Formula  Space group  Method  Result
Au2 O4 Zn1  Fd$\bar{3}$m, #227  GGA-PBEsol  energy of formation -0.11 eV/atom
C1 Sc3 Tl1  Pm$\bar{3}$m, #221  GGA-PBEsol  bulk modulus 107 GPa